When rhombohedral Ti₆GaC (space group R3̄, rhombohedral) is calculated with DFT (r2SCAN), the calculated band-gap energy is 0.0 eV. We ran HSE06+D3 on trigonal Sb₄As₂S₃ (space group P3̄m1, trigonal) and found that its calculated band-gap energy is 0.5 eV. We ran hybrid DFT (HSE06) on monoclinic Cs₄CdAs₁₄ (space group P2₁/c, monoclinic) and found that its calculated band-gap energy is 2.4 eV. We ran hybrid DFT (HSE06) on orthorhombic CdAsP (space group Pna2₁, orthorhombic) and found that its calculated band-gap energy is 2.0 eV.